Computed values

| crystal | symmetry | system | theory | remark | result |
|---|---|---|---|---|---|
| reaction Al(C₂H₅)₃Cl* + RuCl(CO)₃* → Al(C₂H₅)₂Cl* + Ru(C₂H₅)Cl(CO)₃* on the Al-terminated RuAl(100) surface | - | - | harmonic transition-state theory on RPBE//rev-vdW-DF2 | the barrier may be too low, as DFT didn't follow the whole path; the barrier may be far too high, as the path may not begin at the reactant's lowest pose; an earlier saddle may be higher | common logarithm of the rate constant of the back reaction in s⁻¹ per site, at 300 °C and unit coverages -2.9 |
| gaseous Mn2(CO)10 | - | name: dimanganese decacarbonyl | ωB97X-D3(BJ) | - | partial charge per Mn atom (Hirshfeld) -0.07 e; lowest CO ligand charge (Hirshfeld) 0.00 e; most positive Hirshfeld charge on a single CO ligand 0.02 e |
| Mo₃Al | Pm3̄n | randomly distributed Al vacancies, 6.2 defects per 100 lattice sites, i.e. 25% of the Al sublattice | r2SCAN on PBEsol geometries | - | electronic density of states at the Fermi energy, N(EF) 0.51 states/(eV atom) |
| N₂H₄(ads) → NH₂NH(ads) + H(ads) on acetylacetonate-covered Rh(111) (1.3 ligands/nm²) | - | 1.57 nm² cell, acac: acetylacetonate | RPBE//rev-vdW-DF2 | not checked against measurements | ΔE of reaction with adsorbates at infinite separation -0.14 eV |
| Nb₃P | P4₂/n | - | RPBE//rev-vdW-DF2 | not checked against measurements | ΔfH at T = 298 K, harmonic, referenced to Nb(s) + black P -0.659 eV atom⁻¹ |
| CH₃CH(CH₂)CH₃* → CH₃C(CH₂)CH₃* + H* on Al/Co-terminated CoAl(110) | - | - | RPBE//rev-vdW-DF2 | - | transition-state energy relative to the adsorbed reactant 0.39 eV |
| adsorbed layer of CN on Si-terminated Mo₅Si₃(110) | - | cell cross-section 1.01 nm^2 | RPBE//rev-vdW-DF2 | not checked against measurements; the surface itself rearranges | E_f/adsorbate (mean) at 9.9 per nm², gas references CH₄, NH₃ and H₂ 3.31 eV; E_f/adsorbate (mean) at 10.9 per nm², gas references CH₄, NH₃ and H₂ 3.48 eV |
| Mo(110), with half a layer of O in threefold hollows (2×1) | - | C atom (bonded to 2 H, C and Ru) of intact adsorbed RuCpEt(CO)2, coverage 0.89 per nm² | r2SCAN on r2SCAN+rVV10 geometries | - | Bader effective charge of carbon in the ground state -0.13 e; atoms-in-molecules (AIM) charge on C with the core vacancy present and its charge counted -1.05 e; core-hole-induced increase in the adsorbate's Bader electron count (overestimates CT) 0.71 |
| B2_ad → 2 B_ad step on the Si-terminated (112) slab of tetragonal WSi₂ | - | - | harmonic transition-state theory on r2SCAN+rVV10//rev-vdW-DF2 | the same calculation in rev-vdW-DF2 missed its lab check on barriers; the surface itself rearranges; the barrier may be too low, as DFT didn't follow the whole path | log10 of the forward rate coefficient in s⁻¹ at 200 °C -5.0; log10 of the forward rate coefficient in s⁻¹ at 300 °C -1.8; log10 of the forward rate coefficient in s⁻¹ at 400 °C 0.4 |
| bixbyite In₂O₃ | Ia3̄ | Hᵢ–Oᵢ, charge +1, atom: O with 1 H at 1.03 Å, 4 In at 2.23 to 2.41 Å and 1 O at 2.42 Å, 1.0 Å from the defect | r2SCAN | - | ground-state partial charge on oxygen from Bader analysis -1.36 e; change in O Bader charge relative to the perfect crystal -0.07 e |
| bare Pt(111) | - | ordered monolayer of the thiol C4H10S (R-SH → RS* + ½ H2, R = butyl), 4.28 molecules per nm², 2 per cell | rev-vdW-DF2 | this kind of calculation missed its lab check; such changes were mostly too negative | work-function modification Δϕ due to the coating -2.24 eV |
| diamond-cubic Ge | Fd-3m | interstitial vanadium (V, which isn't a vacancy), net spin 3 μB at charge +2 and 4 μB at charge +1 | r2SCAN | such barriers missed their lab check, and real ones can be far lower | Marcus-theory energy barrier to electron capture, initial charge +2 1.33 eV; classical hole capture barrier at charge +1 from the configuration coordinate diagram 0.50 eV; activation barrier for capture of a hole at charge +1, Marcus model 0.47 eV |